Simulation summary

formula & symmetry & case & theory & remark & photon energy of vertical emission on hole capture at charge -2, if radiative [eV] & vertical photoionization energy for hole emission from charge state -1 [eV] \\
\hline
monoclinic HfO2 & P21/c & Ni on Hf's site, net spin 1 μB at charge -1 and 2 μB at charge -2 & r2SCAN & the spin is unsure; the host also self-traps holes; such energies were too low in their lab check & 0.29 & 2.28 \\